1. Hf2 Pt4 Sb4 Zr1 in I-42m, vacancy on the platinum sublattice (V(Pt)): r2SCAN with HSE06 band edges acceptor ionization energy (0/-) 1.31 eV, (0/-) charge transition level below the CBM 0.15 eV
2. YVO4 (yttrium orthovanadate) in I4_1/amd, yttrium antisite on the vanadium site (Y(V)): HSE06 (4+/2+) charge transition level above the VBM 0.90 eV, (4+/2+) charge transition level below the CBM 3.67 eV, (2+/+) charge transition level above the VBM 1.46 eV, (2+/+) charge transition level below the CBM 3.11 eV